formula	space group	system	method	remark	formation energy [eV per atom]
YGaGe2	P4/mmm	-	hybrid DFT (HSE06)	-	-0.46
tetragonal Mg2YGe2 (magnesium yttrium germanide)	I4/mmm, no. 139	-	DFT (PBEsol)	-	-0.48
tetragonal BaMg2CuIn intermetallic	I4mm, no. 107	-	vdW-DF-cx	doubtful: it includes the strain energy of another functional's geometry	-0.17
BaSrAu2As2	P-6m2	2 + 2 superlattice	DFT (PBEsol)	-	-0.93
rhombohedral HfIrNiSi3 (hafnium iridium nickel silicide)	R3m, no. 160	-	PET-OMat-S (machine-learned potential)	-	-0.61
rhombohedral Ca4Zn2Al intermetallic	R-3m, no. 166	-	PET-OMat-S (machine-learned potential)	-	-0.17
monoclinic MnRuAs2P2	P2/m, no. 10	1 + 1 superlattice	MS-PBEl	doubtful: it includes the strain energy of another functional's geometry	-0.37
cubic Lu3AlO (lutetium aluminum oxide)	Pm-3m, no. 221	-	SevenNet-l3i5 (machine-learned potential)	-	-1.44
orthorhombic VWB2 (vanadium tungsten boride)	Imm2, no. 44	-	DFT (r2SCAN)	-	0.08
tetragonal CrRu2Zn2 intermetallic	I4/mmm, no. 139	-	DFT (PBEsol)	-	0.00
orthorhombic BaAuSn intermetallic	Pnma, no. 62	-	hybrid DFT (HSE06)	-	-0.70
rhombohedral Y5B (yttrium boride)	R-3m, no. 166	-	DFT (r2SCAN)	-	0.03
CuAgAl2O4	R-3m	1 + 1 superlattice	DFT (r2SCAN)	-	-2.28
GdInAl2	P4/mmm	-	DFT (r2SCAN)	doubtful: it includes the strain energy of another functional's geometry	-0.39
orthorhombic MoPt2 intermetallic	Immm, no. 71	-	DFT (LDA)	doubtful: it includes the strain energy of another functional's geometry	-0.40
tetragonal BaSrAu3Al4As	P-4m2, no. 115	2 + 2 superlattice	TM	doubtful: it includes the strain energy of another functional's geometry	-0.51